DFT results

crystal; space group; theory; remark; volume per atom [Å^3/atom]
Sn4Ge3C; P-43m; SCAN; doubtful; 25.2